First-principles data

compound	symmetry	method	electron mass (in the ab plane) [m_e]	electron mass (along c) [m_e]
Cs₃CaGe₂Br₉	P-3m1	r²SCAN+rVV10	0.41	0.60